{"compound": "Li4H4SeSO10", "space_group": "P1", "method": "DFT (PBEsol)", "volume [Å³ per atom]": 10.7}
{"compound": "Zn2CdMgO4", "space_group": "P3m1", "system": "ordered, space group P3m1, 30% unlike pairs", "method": "DFT-LDA", "volume [Å³ per atom]": 12.6}